Relaxed structures from a DFT study of an ordered monolayer of the phosphonic acid C12H27O3P (R-PO(OH)2 → RPO3H* + H*, R = dodecyl, H* on a surface anion) on bare rutile SnO2(110)

They can include metastable forms, forms that only their symmetry keeps from distorting, and reference structures, such as a clean host or a free molecule. Many lattices were held, and may come from another functional. Learned potentials proposed many of the starting structures, and made any amorphous part.

A slab (24 C, 54 H, 38 O, 2 P and 16 Sn atoms), relaxed in rev-vdW-DF2 with the first 24 atoms held:
134
Lattice="5.2423 3.6658 0 -3.8451 5.4987 0 0 0 54" pbc="T T F"
O 0.697 4.582 1
O 3.318 6.415 1
Sn -0.614 3.666 2.164
Sn 2.007 5.498 2.164
O 0.594 1.937 2.285
O 3.216 3.77 2.285
O -1.823 5.394 2.286
O 0.799 7.226 2.286
Sn 2.619 1.833 2.57
Sn 5.24 3.666 2.57
O 0.697 4.582 3.616
O 3.318 6.415 3.616
O 2.619 1.833 4.556
O 5.24 3.666 4.556
Sn 0.696 4.582 5.634
Sn 3.317 6.415 5.634
O 0.139 2.589 5.745
O 2.76 4.421 5.745
O -1.367 4.743 5.744
O 1.254 6.576 5.744
Sn 1.308 0.917 5.898
Sn 3.93 2.749 5.898
O 2.619 1.833 7.166
O 5.24 3.666 7.166
O 0.712 4.571 7.775
O 3.321 6.397 7.776
Sn -0.609 3.659 9.09
Sn 2.011 5.49 9.121
O 0.568 1.975 9.207
O 3.189 3.806 9.215
O -1.784 5.344 9.155
O 0.831 7.173 9.172
Sn 1.405 9.152 9.238
Sn -1.221 7.32 9.253
O -1.924 2.779 10.454
O 0.671 4.584 10.455
O -3.786 5.436 11.281
O -1.201 7.264 11.318
O 2.787 4.396 12.389
Sn 0.73 4.541 12.542
Sn 3.331 6.38 12.538
O 0.139 2.574 12.581
Sn -2.533 6.377 12.627
O 1.267 6.539 12.554
Sn 0.114 8.232 12.618
O -1.327 4.693 12.743
O 2.589 1.878 13.917
O 5.234 3.662 13.912
O 1.075 4.561 14.625
O 3.171 6.133 14.655
H 2.563 1.808 14.942
H 0.062 0.212 15.091
P 1.944 5.548 15.435
H -1.71 3.916 15.618
O 1.149 6.808 15.893
H 0.153 6.768 16.208
O 0.257 0.474 16.252
O -1.475 4.444 16.43
O -1.254 6.976 16.459
H 3.112 3.843 16.656
P -2.184 5.806 16.83
C 2.542 4.743 16.932
H 0.733 3.663 17.413
H 3.258 5.457 17.38
C 1.4 4.397 17.896
H 0.787 5.299 18.081
H 1.669 7.585 18.393
C -2.277 5.661 18.613
H -1.294 5.271 18.929
H 1.472 1.171 19.037
H 2.544 2.979 19.062
H 4.74 3.494 19.117
C 1.834 8.415 19.104
C 1.873 3.839 19.243
H 0.018 2.763 19.514
H 2.48 4.597 19.778
C 0.691 3.404 20.12
H -2.315 3.418 20.402
H 0.087 4.292 20.386
H 0.398 6.549 20.471
C 2.131 7.846 20.492
H -2.697 4.976 21.142
H 1.728 1.807 21.162
C 0.909 7.238 21.172
C 1.062 2.656 21.404
H 0.181 8.042 21.391
H -0.758 1.491 21.479
H 1.651 3.321 22.066
C -0.163 2.134 22.16
H 1.917 5.64 22.221
H -0.822 2.983 22.424
H -0.589 5.36 22.549
C 1.253 6.492 22.46
H 1.843 7.158 23.121
H -3.029 5.981 23.166
C 0.028 5.991 23.221
C 0.169 1.342 23.426
H 3.564 3.882 23.483
H -0.61 6.853 23.494
H 0.771 1.975 24.109
H 1.001 4.327 24.205
C 4.174 4.502 24.17
H 3.536 5.363 24.449
C 0.375 5.198 24.479
H -1.485 4.101 24.581
H 1.004 5.824 25.143
H 1.281 8.315 25.136
C -0.854 4.72 25.25
C 4.508 3.689 25.421
H 2.638 2.6 25.526
H -1.475 5.594 25.525
H -0.1 0.635 26.093
H 0.106 3.047 26.232
C 3.281 3.206 26.196
C -0.517 3.92 26.508
H 2.668 4.076 26.498
H 2.857 6.503 26.598
H 0.411 7.014 27.119
H 0.111 4.541 27.178
C -1.751 3.446 27.272
C -0.205 7.876 27.431
H 1.768 1.266 27.569
H -2.365 4.322 27.554
H 0.438 8.481 28.098
H -0.823 1.751 28.241
C 2.423 1.881 28.209
C -1.425 2.634 28.526
H 1.819 2.722 28.588
H 1.915 5.237 28.642
H -1.126 6.763 29.073
H -0.782 3.238 29.194
C 2.569 5.849 29.285
H 1.978 6.715 29.627
H 2.826 5.246 30.17

A slab (24 C, 54 H, 38 O, 2 P and 16 Sn atoms), relaxed in rev-vdW-DF2 with the first 24 atoms held:
134
Lattice="5.2423 3.6658 0 -3.8451 5.4987 0 0 0 54" pbc="T T F"
O 0.697 4.582 1
O 3.318 6.415 1
Sn -0.614 3.666 2.164
Sn 2.007 5.498 2.164
O 0.594 1.937 2.285
O 3.216 3.77 2.285
O -1.823 5.394 2.286
O 0.799 7.226 2.286
Sn 2.619 1.833 2.57
Sn 5.24 3.666 2.57
O 0.697 4.582 3.616
O 3.318 6.415 3.616
O 2.619 1.833 4.556
O 5.24 3.666 4.556
Sn 0.696 4.582 5.634
Sn 3.317 6.415 5.634
O 0.139 2.589 5.745
O 2.76 4.421 5.745
O -1.367 4.743 5.744
O 1.254 6.576 5.744
Sn 1.308 0.917 5.898
Sn 3.93 2.749 5.898
O 2.619 1.833 7.166
O 5.24 3.666 7.166
O 0.713 4.571 7.773
O 3.322 6.394 7.776
Sn -0.609 3.659 9.088
Sn 2.011 5.489 9.121
O 0.571 1.976 9.211
O 3.188 3.804 9.217
O -1.786 5.342 9.151
Sn -3.839 5.489 9.238
O 0.834 7.174 9.172
Sn -1.218 7.317 9.254
O -1.921 2.777 10.452
O 0.663 4.593 10.453
O -3.784 5.444 11.284
O -1.187 7.246 11.318
O 2.77 4.378 12.361
Sn 0.727 4.549 12.541
Sn 3.341 6.366 12.533
O 0.154 2.578 12.576
Sn -2.524 6.377 12.632
O 1.276 6.542 12.562
Sn 0.121 8.235 12.614
O -1.327 4.688 12.745
O -0.001 0.002 13.913
O 2.597 1.894 13.922
O 3.229 5.954 14.578
O 0.969 4.642 14.684
H -1.228 7.326 14.947
H 0.123 0.214 15.065
P 2.01 5.559 15.427
H -0.638 4.531 15.601
O 1.3 6.863 15.904
O 0.384 0.523 16.236
H 0.305 6.852 16.206
O -1.382 4.481 16.26
O -1.123 7.014 16.463
H 3.176 3.827 16.608
P -2.052 5.826 16.784
C 2.607 4.72 16.904
H 0.813 3.618 17.394
H 3.329 5.43 17.351
C 1.48 4.355 17.876
H 0.865 5.251 18.084
H 1.795 7.508 18.308
C -2.144 5.574 18.56
H -1.166 5.156 18.853
H 2.649 2.927 18.999
H 4.866 3.411 19.044
H -2.224 6.563 19.033
C 1.958 8.327 19.029
C 1.969 3.773 19.207
H 0.142 2.649 19.46
H 2.569 4.526 19.756
C 0.796 3.302 20.075
H -2.194 3.319 20.318
H 0.169 4.172 20.346
H 0.523 6.44 20.392
C 2.251 7.746 20.413
H 1.862 1.719 21.11
H -2.577 4.871 21.07
C 1.033 7.131 21.094
H 0.301 7.93 21.318
H -0.62 1.358 21.417
C 1.18 2.554 21.355
H 1.755 3.226 22.022
C -0.039 2.007 22.104
H 2.058 5.536 22.131
H -0.713 2.844 22.369
C 1.388 6.382 22.378
H -0.443 5.234 22.474
H 1.978 7.05 23.037
H -2.885 5.862 23.1
C 0.173 5.867 23.144
C 0.306 1.216 23.366
H 3.71 3.74 23.426
H -0.47 6.723 23.426
H 0.904 1.853 24.047
H 1.168 4.208 24.115
C 4.319 4.362 24.113
C 0.536 5.071 24.397
H 3.675 5.216 24.399
H -1.313 3.955 24.506
H 1.163 5.7 25.06
H 1.446 8.179 25.066
C -0.684 4.579 25.173
C 4.666 3.545 25.358
H 2.804 2.445 25.459
H -1.313 5.446 25.454
H 0.055 0.493 26.031
H 0.294 2.912 26.149
C 3.445 3.049 26.133
C -0.335 3.779 26.428
H 2.827 3.912 26.442
H 3.051 6.341 26.521
H 0.587 6.856 27.041
H 0.289 4.403 27.097
C -1.564 3.293 27.195
C -0.035 7.712 27.36
H -2.187 4.162 27.475
H -1.903 6.594 27.487
H 0.606 8.315 28.032
C -1.249 7.203 28.134
H -0.622 1.608 28.17
C -1.231 2.487 28.45
H 1.99 2.538 28.523
H 2.118 5.074 28.569
H -0.951 6.575 28.99
H -0.594 3.098 29.116
C 2.766 5.694 29.211
H 2.167 6.557 29.548
H 3.027 5.097 30.098

A slab (24 C, 54 H, 38 O, 2 P and 16 Sn atoms), relaxed in rev-vdW-DF2 with the first 24 atoms held:
134
Lattice="5.2423 3.6658 0 -3.8451 5.4987 0 0 0 54" pbc="T T F"
O 0.697 4.582 1
O 3.318 6.415 1
Sn -0.614 3.666 2.164
Sn 2.007 5.498 2.164
O 0.594 1.937 2.285
O 3.216 3.77 2.285
O -1.823 5.394 2.286
O 0.799 7.226 2.286
Sn 2.619 1.833 2.57
Sn 5.24 3.666 2.57
O 0.697 4.582 3.616
O 3.318 6.415 3.616
O 2.619 1.833 4.556
O 5.24 3.666 4.556
Sn 0.696 4.582 5.634
Sn 3.317 6.415 5.634
O 0.139 2.589 5.745
O 2.76 4.421 5.745
O -1.367 4.743 5.744
O 1.254 6.576 5.744
Sn 1.308 0.917 5.898
Sn 3.93 2.749 5.898
O 2.619 1.833 7.166
O 5.24 3.666 7.166
O 0.712 4.571 7.776
O 3.321 6.394 7.777
Sn -0.61 3.66 9.092
Sn 2.009 5.49 9.124
O 0.567 1.975 9.207
O 3.189 3.806 9.216
O -1.789 5.342 9.155
O 0.835 7.176 9.175
Sn -1.22 7.318 9.242
Sn 1.403 9.155 9.248
O -1.922 2.775 10.454
O 0.664 4.593 10.46
O -3.792 5.446 11.305
O -1.192 7.249 11.292
O 2.77 4.383 12.379
Sn 3.34 6.369 12.533
O 0.152 2.582 12.579
Sn 0.724 4.555 12.555
Sn -2.511 6.392 12.626
O 1.275 6.548 12.559
Sn 0.092 8.218 12.611
O -1.335 4.69 12.742
O 2.617 1.844 13.92
O 5.203 3.708 13.901
O 3.213 6.042 14.593
O 1.022 4.613 14.682
H 0.042 0.061 14.946
H 2.475 1.813 15.021
P 2.006 5.577 15.436
H -0.501 4.688 15.671
O 1.093 6.747 15.902
H 1.432 7.695 16.182
O 2.187 1.671 16.318
O -1.194 4.595 16.38
O -3.555 5.449 16.375
H 3.172 3.851 16.609
P -2.12 5.815 16.82
C 2.659 4.775 16.91
H 3.437 5.469 17.283
H 0.868 3.764 17.557
C 1.596 4.479 17.974
H 1.036 5.402 18.206
H 2.315 7.374 18.544
C -2.082 5.72 18.617
H -1.032 5.556 18.913
H 1.458 1.201 19.014
H 2.786 3.011 19.028
H 1.197 8.628 19.071
C -3 4.619 19.165
C 2.163 3.891 19.271
H 0.312 2.856 19.66
H 2.835 4.622 19.766
C 1.034 3.481 20.225
H 0.463 4.381 20.524
H -1.832 3.563 20.645
C -2.698 4.248 20.618
H 0.874 6.538 20.615
H 2.112 1.871 21.198
H -2.395 5.146 21.187
C 1.347 7.262 21.307
C 1.463 2.72 21.483
H 0.581 8.035 21.503
H -0.36 1.567 21.618
H 2.085 3.374 22.125
C 0.265 2.198 22.284
H 2.385 5.702 22.377
H -0.377 3.051 22.577
C 1.708 6.547 22.607
H -0.133 5.416 22.699
H -2.582 6.03 23.248
H 2.29 7.231 23.256
C 0.491 6.038 23.373
C 0.628 1.392 23.533
H 4.012 3.952 23.616
H -0.144 6.898 23.661
H 1.25 2.015 24.207
C -0.597 0.888 24.299
H 1.458 4.352 24.323
H -1.22 1.752 24.602
C 0.848 5.227 24.617
H -1.028 4.16 24.732
H 1.742 8.338 25.225
H 1.496 5.837 25.277
C -0.376 4.758 25.4
C 4.989 3.718 25.532
H 3.097 2.671 25.649
H -0.978 5.637 25.698
H 0.403 0.643 26.201
H 0.564 3.05 26.34
C 3.766 3.247 26.319
C -0.034 3.932 26.639
H 3.178 4.125 26.649
H -1.933 2.903 26.738
H 0.862 7.01 27.193
H 0.618 4.527 27.308
C -1.267 3.473 27.416
C 0.279 7.885 27.532
H -1.849 4.359 27.733
H -1.629 6.839 27.691
H 0.956 8.457 28.195
H -0.388 1.718 28.319
C -0.936 7.415 28.328
C -0.945 2.617 28.64
H 2.345 2.769 28.738
H 2.348 5.31 28.773
H -0.643 6.769 29.171
H -0.262 3.176 29.306
C 3.049 5.865 29.419
H 2.512 6.745 29.808
H 3.3 5.218 30.273
